{"compound": "SiCl2 on the Co/Si-terminated (100) surface of CoSi at an initial O coverage of 10.2 atoms nm⁻²", "system": "1.17 nm² cell", "method": "RPBE//rev-vdW-DF2", "remark": "the same calculation in rev-vdW-DF2 missed its lab check on clean surfaces; the surface itself rearranges; the layer rearranges into a lower form than its reference; the layer has a lower arrangement that the search missed; may include a further rebuilding of the surface", "E_ads (negative if bound) [eV]": -1.03, "change in adsorbate binding energy from the clean surface (positive = weakened, negative = strengthened) [eV]": 0.53}